Formula  Method  Remark  Energy of substitutional Li relative to the lowest-energy Li configuration there [eV]  Energy of substitutional Li paired with an Rh-site vacancy, relative to the lowest-energy Li state there [eV]  Relative stability of the Li interstitial/interstitialcy (energy above the lowest-energy Li state there) [eV]
Li grain-boundary diffusion in fcc Rh along the Σ5 (310)[001] symmetric tilt boundary  r²SCAN  this method missed its lab check  0.00  1.27  0.38